crystal & symmetry & case & theory & result \\
\hline
La$_2$MnRh$_4$B$_4$ & Fmmm & double counting: fixed, bands: r2scan, kelvin: 600 & r2SCAN+DMFT at 600 K with a fixed double counting, paramagnetic & paramagnet's gap by DMFT 0.0 eV; paramagnet's largest lasting local moment along one axis by DMFT 1.37 μB; largest instantaneous local moment along one axis by DMFT 2.25 μB \\
La$_{15}$Ni$_8$O$_{32}$ & Cm & - & r2SCAN & volume 13.4 Å³ per atom \\
Ga$_4$Si & I4$_1$/a & - & r2SCAN & net moment 0.00 μB per atom \\
MnOs2B & R3m & - & r2SCAN & bulk modulus 271 GPa \\